[r2SCAN] SrLaMgSbO₆ [Pc]: average volume per atom = 12.7 A^3/atom
[Boltzmann equation in r2SCAN, with Ta's mass set to 75] magnesium tantalum nitride (Mg₂TaN₃) [Cmc2₁], temperature: 300, mass of: Ta, mass: 75.0: average lattice thermal conductivity at room temperature (BTE, r2SCAN) with the atomic mass of one element changed = 42.42 W/m-K, phonon thermal conductivity κph in the highest-κ direction at room temperature, from the Boltzmann equation with r2SCAN and a modified mass for one element = 48.97 W/m-K, lattice thermal conductivity along the least conductive direction at room temperature (BTE, r2SCAN, one element's atomic mass modified) = 38.81 W/m-K, κ_lat anisotropy ratio (max/min) at room temperature from the r2SCAN phonon BTE with mass substitution on a single element = 1.26, κ_lat (avg., isotopically pure, 300 K, r2SCAN-BTE, mass of one element modified) = 44.25 W/m-K, r²SCAN BTE mode-averaged phonon linewidth normalized by frequency at room temperature with mass substitution on one element = 0.54 %